Computed values

amorphous In-Ga-Zn oxide (In:Ga:Zn = 3:2:1), 12 non-hydroxyl O atoms (those within 4 Å of the defect) at interstitial H (charge +1; as a hydroxyl; nearest metals In at 2.6 Å, Ga at 2.6 Å, In at 2.8 Å, In at 3.1 Å and In at 3.1 Å) by r2SCAN (remark: not checked against measurements; a learned potential made the glass; includes a lasting rearrangement of the glass; without the cell's charged background, about 0.2 eV higher per unit of positive charge) => initial-state contribution to the mean oxygen 1s binding-energy shift from the same atoms in the absence of the defect -0.10 eV
alpha-aluminium oxide, point defect H_O, charge state -1, H relaxed off-center, resembling an interstitial–vacancy pair by HSE06 => closest H···Al contact distance among Al atoms adjacent to H or to its site before relaxation 1.61 Å, longitudinal spring constant between hydrogen and its nearest aluminum atom among the neighbors of its relaxed and initial positions 7.8 eV/Å², hydrogen–aluminum separation (2nd closest Al atom neighbouring H or its initial position) 1.73 Å, k_stretch(H–Al) for the 2nd nearest Al neighbouring H or its starting site 1.6 eV/Å², d(H–O) for the 2 closest O neighboring H or its starting site 2.07 Å, spring constant for stretching between hydrogen and each of the 2 closest oxygen atoms adjacent to it or to its initial position 5.0 eV/Å²
gas-phase dissociative ionization e⁻ + CuCp(thf) → CuCp⁺ + THF + 2 e⁻, thf: tetrahydrofuran by PBE0-D3(BJ)//ωB97X-D3(BJ) (remark: not checked against measurements) => thermochemical threshold Eth(0 K) 8.52 eV
α-cristobalite SiO2(101) surface with a single-silanol density of 4.9 nm⁻², reaction O-SiMe2(NMe2)* + H → O-SiMe2(NMeCH2)* + H2 (hydrogen abstraction by a radical; following O-H* + SiMe2(NMe2)2 → O-SiMe2(NMe2)* + HNMe2; the grafted Si is bonded to one O of the surface), 1.63 nm² surface cell by ωB97M-V//r2SCAN+rVV10 with a CCSD(T) cluster correction (remark: not checked against measurements) => transition-state energy relative to the adsorbed state 0.28 eV, transition-state energy relative to the separated reactants 0.36 eV, reverse barrier from the adsorbed products 0.74 eV, overall energy barrier including desorption (largest rise from any state to a later one) 0.36 eV